compound & symmetry & case & theory & remark & electron effective mass [m0] \\
\hline
Mg2Cd4S3Se3 & P3m1 & at 6 GPa & WC & - & 0.14 \\
Li$_{2}$CuTeS$_{3}$I & Cm, no. 8 & +1% (010) biaxial strain & PBE & - & 0.40 \\
BiSb$_{3}$Se$_{3}$Te$_{3}$ & R3m, no. 160 & -1.6% axial strain in the [100] direction & PBE+D3(BJ) & doubtful: the gap is so narrow that the bands may be inverted & 0.10 \\
InGa$_{3}$Se$_{3}$S & P3m1, no. 156 & - & rev-vdW-DF2 & - & 0.11 \\
Ga$_{4}$Al$_{3}$As$_{6}$P & I$\bar{4}$m2, no. 119 & - & r²SCAN & - & 0.15 \\
SrBiCuS$_{3}$ & Cmcm, no. 63 & - & LDA & doubtful & 0.33 \\
In3GaSe3S & P3m1 & +0.5% biaxial strain in the (0001) plane & PBE+D3(BJ) & - & 0.08 \\
Hf$_{2}$ZrS$_{6}$ & C2/m, no. 12 & -1.5% (001) biaxial strain & PBE+D3(BJ) & doubtful & 0.49 \\
W2Mo2Se3Te5 & P3m1 & - & rev-vdW-DF2 & doubtful: the gap is so narrow that the bands may be inverted & 0.68 \\
Zr$_{2}$TiGeO$_{8}$ & Cm, no. 8 & - & GLLB-SC & - & 1.99 \\
GaPSe$_{4}$ & I$\bar{4}$, no. 82 & - & revPBE+D3(BJ) & doubtful: it relaxed to a cell whose proportions differ from the given one's by over 8% & 0.61 \\
SnSiO4 & Imm2 & - & TPSS & - & 0.74 \\
Sc$_{2}$SeTe$_{2}$ & R3m, no. 160 & - & PBE+D3(BJ) & - & 0.47 \\
Cd$_{10}$SSe$_{9}$ & Cm, no. 8 & [010], [100] shear strain component = +3% & optB88-vdW & - & 0.06 \\
Mo2SSe2Te & P3m1 & -0.75% biaxial strain in the (0001) plane & rSCAN & - & 0.54 \\
TeSe$_{2}$ & P4$_{3}$2$_{1}$2, no. 96 & +2% (110) biaxial strain & SCAN & - & 0.28 \\
YScAl2O6 & P-3m1 & +1% biaxial strain in the (10-10) plane, other dimensions held & PBE & - & 0.41 \\
GaAl$_{6}$N$_{7}$ & R3m, no. 160 & +3% (0001) biaxial strain & r2SCAN+D3(BJ) & doubtful & 0.39 \\
Sr$_{2}$TiSnO$_{6}$ & P4/mmm, no. 123 & - & PBEsol & doubtful & 0.64 \\
Sc$_{4}$InN$_{5}$ & Immm, no. 71 & +2.4% axial strain in the [001] direction & GLLB-SC & - & 0.41 \\
NaH$_{2}$N & I$\bar{4}$, no. 82 & external pressure of 2 GPa & r²SCAN & - & 0.48 \\
ScAlO$_{3}$ & R3c, no. 161 & - & r2SCAN+D3(BJ)-ATM & - & 3.16 \\
SrCaSn$_{2}$O$_{6}$ & I$\bar{4}$2m, no. 121 & - & r²SCAN & - & 0.31 \\
Sc2Al2BN5 & R3m & - & vdW-DF-cx & - & 1.80 \\
CsBrF & I4/mmm & -1.5% biaxial strain in the (001) plane & PBE & - & 1.43 \\
InGaO$_{3}$ & R3c, no. 161 & +1.5% (11$\bar{2}$0) biaxial strain & PW91 & - & 0.14 \\
Ti$_{3}$SiO$_{8}$ & C2/m, no. 12 & in the Sn$_{3}$SiO$_{8}$ lattice & PBE & doubtful & 1.11 \\
Pb2BrI3 & P3m1 & - & BLYP+D3 & - & 0.47 \\
HfZr$_{2}$TiO$_{8}$ & P$\bar{4}$2m, no. 111 & - & PBEsol & doubtful & 2.09 \\
MgTiO$_{3}$ & C2/m, no. 12 & - & PBE & doubtful & 5.17 \\
ScSb$_{3}$Se$_{2}$Te$_{4}$ & R3m, no. 160 & - & LDA & doubtful: the gap is so narrow that the bands may be inverted & 0.15 \\
MgZn$_{4}$CdSe$_{6}$ & C2, no. 5 & - & PBE+D3 & - & 0.11 \\